Calculated properties

Formula  Space group  Functional  Remark  Energy relative to the P-3m1 structure [meV/atom]
SnGe  P63/mmc  DFT (PBE)  doubtful: it includes the strain energy of another functional's geometry  68.71
TaNbC₂  R3̄m, no. 166  SCAN  doubtful: it includes the strain energy of another functional's geometry  -0.97
SiSn  P63/mmc  GFN1-xTB (tight binding)  -  -127.0
millerite (NiS)  -  RPBE  doubtful: it includes the strain energy of another functional's geometry  -84.84
Cd₂SeTe  P4̄m2, no. 115  r2SCAN+rVV10  doubtful: it includes the strain energy of another functional's geometry  -95.73
ScAlN₂  Pna2₁, no. 33  DFT-LDA  doubtful: it includes the strain energy of another functional's geometry  64.97
SnSi₂  I4/mmm, no. 139  r2SCAN meta-GGA  doubtful: it includes the strain energy of another functional's geometry  355.9
rocksalt BiSe  -  GFN1-xTB (tight binding)  -  152.7